* Zn0.857Pb0.143Te (space group F-43m), random alloy: r2SCAN+rVV10 (remark: The cell didn't keep the structure that is given, since its atoms moved up to 1.4 Å from their sites, so its values are those of a distorted form) mixing energy 29.4 meV per atom, regular solution parameter Ω 0.480 eV per shared site, density 5.95 g/cm³, relative volume deviation from Vegard's law -2.3 %